Simulation summary

| compound | system | theory | remark | result |
|---|---|---|---|---|
| rearranged form of bare monoclinic HfO2(001), then modified (O replaced by 2 F: 5.7 per nm²) | recoil ejection of HfF from the surface, kick along the outward normal to the group HfF as a whole, which has 3 Hf-O and 3 Hf-F bonds to the surface and whose Hf lies 1.69 Å below the highest atom, 1.06 nm² cell at 0 K | RPBE on r2SCAN geometries | not checked against measurements | unrelaxed binding energy of HfF (cost of removal as a neutral unit, all atoms fixed) 18.16 eV |
| amorphous InGaZnO4 bearing OH, in a rearranged configuration | recoil ejection of H from the surface, PKA: outermost H with 1 H–O bond to the surface, direction: outward normal, cell: 1.16 nm², temperature: 0 K | PBEsol on r2SCAN geometries | not checked against measurements; a learned potential made the glass | frozen-geometry removal energy E_rem of neutral H 5.37 eV |
| fluorinated anatase TiO2(001), with 4.7 terminal F per nm² | recoil ejection of F from the surface, kick along the outward normal to the F atom, which has 1 F-Ti bond to the surface and is outermost, 1.28 nm² cell at 0 K | RPBE on r2SCAN geometries | not checked against measurements | frozen-geometry removal energy E_rem of neutral F 5.51 eV |
| H-capped Si0.5Ge0.5(100)-(2×1) surface (one H per dimer atom) in which 1.6 H per nm² have been exchanged for Cl | recoil ejection of SiCl from the surface, 1.22 nm² cell, 0 K, initial velocity along the outward normal given to the whole SiCl unit, which is anchored by 3 Si-Ge bonds and whose Si sits 1.94 Å below the top atom | HSE06 on r2SCAN geometries | not checked against measurements | unrelaxed binding energy of SiCl (cost of removal as a neutral unit, all atoms fixed) 5.92 eV |
| monolayer of MoS2 with S replaced by F at 1.4 per nm² | recoil ejection of Mo from the surface, Mo kicked along the outward surface normal, bonded by 5 Mo-S and 1 Mo-F bonds, 1.58 Å beneath the topmost atom, 1.40 nm² supercell, T = 0 K | PBEsol on r2SCAN geometries | not checked against measurements | frozen-geometry removal energy E_rem of neutral Mo 13.34 eV |
| initially bare Cu(111), then modified (added O: 4.6 per nm²) | recoil ejection of CuO from the surface, kick along the outward normal to the group CuO as a whole with ligands that it shared with its neighbours, which has 9 Cu-Cu and 2 O-Cu bonds to the surface and whose Cu lies 1.10 Å below the highest atom, 0.66 nm² cell at 0 K | r2SCAN+rVV10 on r2SCAN geometries | the same calculation in r2SCAN missed its lab check on differences between elements' cohesive energies | unrelaxed binding energy of CuO (cost of removal as a neutral unit, all atoms fixed) 6.72 eV |
| AlN(0001):OH(0.75 ML)+H2O(0.25 ML) on top Al atoms | recoil ejection of H from the surface, PKA: outermost H with 1 H–O bond to the surface, direction: outward normal, cell: 1.00 nm², temperature: 0 K | PBEsol on r2SCAN geometries | not checked against measurements | frozen-geometry removal energy E_rem of neutral H 5.61 eV |
| initially bare TiN(100), then modified (added Cl: 16.8 per nm²) | recoil ejection of TiCl3 from the surface, kick along the outward normal to the group TiCl3 as a whole, which has 3 Ti-Cl bonds to the surface and whose Ti lies 1.69 Å below the highest atom, 0.71 nm² cell at 0 K | PBEsol on r2SCAN geometries | not checked against measurements | unrelaxed binding energy of TiCl3 (cost of removal as a neutral unit, all atoms fixed) 3.08 eV |
| H-terminated Si(111) (one H per surface Si) after addition of 2.6 HCl per nm² | recoil ejection of Si from the surface, kick along the outward normal to the Si atom and not to its ligands, which has 1 Si-Si and 3 Si-Cl bonds to the surface or its ligands and lies 0.82 Å below the highest atom, 1.15 nm² cell at 0 K | PBEsol on r2SCAN geometries | the same calculation in r2SCAN missed its lab check on differences between elements' cohesive energies | frozen-geometry removal energy E_rem of neutral Si 12.32 eV |
| rearranged form of fluorinated β-Ga2O3(010), with terminal F and bridging F | recoil ejection of O from the surface, velocity given to the O atom at 50° from the outward normal, random unshadowed azimuth, O-Ga bonds to the surface: 3, 1.75 Å beneath the highest atom, 1.37 nm² cell, T = 0 K | r2SCAN | not checked against measurements | frozen-geometry removal energy E_rem of neutral O 7.98 eV |
| initially clean Mo(110) with 7.2 Cl atoms added per nm² | recoil ejection of MoCl from the surface, kick along the outward normal to the entire MoCl group with the ligands it shares with neighbours, 10 Mo–Mo, 1 Mo–Cl and 2 Cl–Mo surface bonds, Mo 1.90 Å beneath the top atom, cell area 0.84 nm², 0 K | r2SCAN | this method missed its lab check on differences between elements' cohesive energies | unrelaxed binding energy of MoCl (cost of removal as a neutral unit, all atoms fixed) 8.16 eV |
| reconstructed F-terminated amorphous Al2O3 | recoil ejection of AlF from the surface, collective outward-normal kick to AlF including bridging ligands, 4 Al-O, 1 Al-F and 1 F-Al surface bonds, Al 2.99 Å below the highest atom, 1.11 nm² cell, 0 K | HSE06 on r2SCAN geometries | not checked against measurements; a learned potential made the glass | unrelaxed binding energy of AlF (cost of removal as a neutral unit, all atoms fixed) 13.35 eV |